Simulation summary

Calculations on Ba₂ZrPbO₆ (#87) with vdW-DF-cx yield a heat of formation of -2.78 eV per atom.
Calculations on GaAlSe₃ (#9) with r²SCAN+D3(BJ) (remark: doubtful: it includes the strain energy of another functional's geometry) yield a heat of formation of -0.84 eV per atom.